## Cl6 Li1 Rb2 Ti1 (10-10) (space group No. 164), 18.1 Å thick
HSE12s results
ionization potential (IP): 5.89 eV

## BeTlCl3 (space group C2/m), (110) surface, 6.8 Å film
vdW-DF2 results
ionization potential (IP): 7.34 eV

## Ge3 N4, (0001) film, ≈8 Å thick, N → P substitution at the outermost N sites
MS2 results
ionization potential (IP): 5.94 eV

## Bi1 Br5 Sr4 (100) (space group No. 12), 9.2 Å thick
HSE06 results
ionization potential (IP): 3.77 eV

## Na1 P1, (001) film, ≈10 Å thick, Na → K substitution at the outermost Na sites
vdW-DF results
ionization potential (IP): 1.34 eV

## Hg1 I2, sheet
BEEF-vdW results
ionization potential (IP): 6.66 eV

## O3 Sn2, Bi substituting for Sn (6-fold site) in a sheet, site fraction 1/12
rev-vdW-DF2 results
remark: doubtful
ionization potential (IP): 5.64 eV

## Be1 C1 N2 (110) (space group No. 122), 5.4 Å thick
r²SCAN+D4 results
ionization potential (IP): 6.84 eV

## As2 Ga5 N2 P1 (11-20) (space group No. 160), 7.3 Å thick
HSE06 results
ionization potential (IP): 5.55 eV

## ordered Ta0.5Nb0.5P (010) (space group No. 7), 9.4 Å thick
r2SCAN results
ionization potential (IP): 4.02 eV

## C3 Mg2 (010) (space group No. 12), 9.3 Å thick
LDA results
ionization potential (IP): 4.47 eV

## Ag1 Cl7 Cs2 (010) (space group No. 139), 11.3 Å thick
HSE06 results
ionization potential (IP): 7.56 eV

## Cd1 Hg1 O1 Se1 (100) (space group No. 29), 10.0 Å thick
r2SCAN results
ionization potential (IP): 5.64 eV

## Nb1 O4 Sc1 (110) (space group No. 15), 9.0 Å thick
HSE06 results
ionization potential (IP): 6.95 eV

## Cs3 O4 Ta1 (100) (space group No. 121), 9.2 Å thick
HSE12s results
ionization potential (IP): 5.37 eV

## Cd1 Se3 Zn2, neutral Zn-on-Cd antisite in a sheet, calculated in a cell of 36 atoms
EV93 results
ionization potential (IP): 5.70 eV

## Pt1 S3 Se7 Sn4 (space group No. 8), sheet, layer count 2
rev-vdW-DF2 results
remark: doubtful
ionization potential (IP): 6.24 eV

## ordered Mg0.4Cd0.4Zn0.2S (010) (space group No. 8), 8.0 Å thick
r2SCAN results
ionization potential (IP): 6.50 eV

## Cu2 Hf1 S2 Se1 (100) (space group No. 12), 9.2 Å thick
WC results
ionization potential (IP): 4.81 eV

## delafossite CuAlO2 (11-20) (space group No. 166), 7.1 Å thick
r²SCAN+D3(BJ) results
ionization potential (IP): 4.58 eV

## O3 Sn1 Zn1 (010) (space group No. 30), 11.7 Å thick
PBEsol results
ionization potential (IP): 6.00 eV

## Mg1 O4 S1 (110) (space group No. 141), 11.6 Å thick
LAK results
ionization potential (IP): 8.45 eV

## Ba2 Sn1 Te3 (11-20) (space group No. 164), 4.8 Å thick
PBEsol results
ionization potential (IP): 4.10 eV

## Be1 Hg1 S2 (100) (space group No. 33), 16.0 Å thick
PBEsol results
ionization potential (IP): 6.04 eV

## S3 Sn1 Sr2 (001) (space group No. 15), 15.9 Å thick
PBEsol results
ionization potential (IP): 3.59 eV

## Al1 O4 W1 (110) (space group No. 12), 9.7 Å thick
PBEsol results
ionization potential (IP): 5.40 eV

## MgZn2Se3 (space group I-4m2), (100) surface, 8.1 Å film
r2SCAN results
ionization potential (IP): 6.18 eV

## C1 Li1 N1 S1 (010) (space group No. 62), 9.1 Å thick
N12-SX results
ionization potential (IP): 6.76 eV

## F1 Ir1 S1, sheet
HSE12s results
remark: doubtful
ionization potential (IP): 6.82 eV

## F1 La1 S1 (11-20) (space group No. 187), 8.2 Å thick
PBEsol results
ionization potential (IP): 5.29 eV

## Lu1 O6 Sc1 Y2 (001) (space group No. 14), 8.6 Å thick
r2SCAN results
ionization potential (IP): 5.69 eV

## As2 O6 Ra1 (10-11) (space group No. 162), 10.4 Å thick
r2SCAN results
ionization potential (IP): 6.88 eV